First-principles data

DFT-r2SCAN run on In-Zn-O in the amorphous phase (In:Zn at. ratio 5:1), O atom (bonded to 4 In; 3.92 Å from the defect) at an O vacancy (charge +2; the missing O was bonded to 4 In; nearest metals In at 2.3 Å, In at 2.7 Å, In at 2.7 Å, In at 2.9 Å and In at 3.5 Å) (remark: not checked against measurements; a learned potential made the glass; includes a lasting rearrangement of the glass; without the cell's charged background, about 0.2 eV higher per unit of positive charge; with the core hole its sign may differ) finished: initial-state O 1s core-level binding energy shift relative to the O average in the defect-free film = -0.01 eV, change in the atom's initial-state O 1s binding energy on introducing the defect = 0.02 eV